DFT results

| Compound | Symmetry | Method | Volume [Å³ per atom] |
|---|---|---|---|
| Cs$_{2}$HfSe$_{3}$ | #63 | hybrid DFT (HSE06) | 38 |
| Cu$_{7}$Ge | #225 | hybrid DFT (HSE06) | 12 |